Computed values

- Ga2AlN2P (No. 44): PBEsol energy of formation -0.6 eV per atom
- LaHf2Hg3In6 (No. 12): r2SCAN+SOC energy of formation -0.3 eV per atom
- ordered K2S0.5Se0.5 (No. 123): LAK energy of formation -1.3 eV per atom
- Sn3Si11 (No. 119): PBEsol energy of formation 0.1 eV per atom
- Sn2TiSiO6 (No. 146): HSE06 (remark: doubtful: it includes the strain energy of another functional's geometry) energy of formation -2.3 eV per atom
- RbZnAs (No. 187): HSE06 energy of formation -0.5 eV per atom
- Pb2LaS3 (P-3m1): PBEsol energy of formation -1.0 eV per atom
- ordered Ca2Ta0.5Nb0.5N3 (No. 5): PBEsol energy of formation -1.3 eV per atom
- YZr2N3 (No. 139): HSE06 energy of formation -1.8 eV per atom
- TlGa3Al2N6 (No. 156): r2SCAN energy of formation -0.6 eV per atom
- Rb2MgI3Cl (Immm): PBEsol energy of formation -1.6 eV per atom
- NbTiSiGe3 (C2): LDA (remark: doubtful: it includes the strain energy of another functional's geometry) energy of formation -0.5 eV per atom
- Ge3C (R3m): revTPSS (remark: doubtful: it includes the strain energy of another functional's geometry) energy of formation 0.5 eV per atom
- WRu2Cu (Pmmm): r2SCAN+D3(BJ)-ATM energy of formation 0.1 eV per atom
- ordered LuScS2Br1.5Cl0.5 (No. 42): PET-OMAD-S+D3(BJ) (machine-learned potential) energy of formation -2.0 eV per atom
- Ge3Sb2S6 (No. 160): r2SCAN+rVV10 energy of formation -0.2 eV per atom
- Zr2AuZn (P4mm): PBEsol energy of formation -0.4 eV per atom
- Al4P2AsSb (P-42m): LDA energy of formation -0.4 eV per atom
- CaCdGa3 (No. 119): LDA energy of formation -0.4 eV per atom
- Cu2CrBr6 (No. 148): LDA (remark: doubtful: it includes the strain energy of another functional's geometry) energy of formation -0.7 eV per atom
- LiCo2P2 (No. 139): r2SCAN energy of formation -0.6 eV per atom
- Y6C2NO3 (No. 12): SevenNet-0 (machine-learned potential) energy of formation -2.0 eV per atom
- Ta2Mn3Be (No. 166): MACE-MPA-0 (machine-learned potential) energy of formation -0.3 eV per atom
- WTiNb2C4 (Pmm2): MS2 (remark: doubtful: it includes the strain energy of another functional's geometry) energy of formation -0.1 eV per atom